Calculated properties

At the HSE06 level, tetragonal AuIrHf4 in No. 123 (remark: without LO-TO splitting) shows a highest Γ-point phonon frequency of 185 cm-1.
According to AM05, tetragonal In2Pb2O5 in No. 123 (remark: without LO-TO splitting) has a highest Γ-point phonon frequency of 678 cm-1.
According to HSE06, Y2ZnSi2 in Immm (remark: without LO-TO splitting) has a highest Γ-point phonon frequency of 375 cm-1.
According to r2SCAN, Zr2GeSiO8 in I-4 (remark: without LO-TO splitting) has a highest Γ-point phonon frequency of 858 cm-1.
At the LDA level, cubic SnCuLa in No. 216 (remark: without LO-TO splitting) shows a highest Γ-point phonon frequency of 157 cm-1.
At the PET-OMAD-S (machine-learned potential) level, Hf2InN in R3m (remark: without LO-TO splitting) shows a highest Γ-point phonon frequency of 502 cm-1.
According to HSE06, fluorite-type Sn2Pt in No. 225 (-2.4% biaxial strain in the (110) plane) (remark: without LO-TO splitting) has a highest Γ-point phonon frequency of 161 cm-1.
According to SevenNet-l3i5 (machine-learned potential), tetragonal GaZn2AuY in No. 119 (remark: without LO-TO splitting) has a highest Γ-point phonon frequency of 235 cm-1.